WC gives a freestanding sheet of CrI₂Cl (remark: doubtful: it includes the strain energy of another functional's geometry) a mixing enthalpy ΔH_mix with respect to CrCl₃ and CrI₃ in the same 2D structure of 18.27 meV atom⁻¹.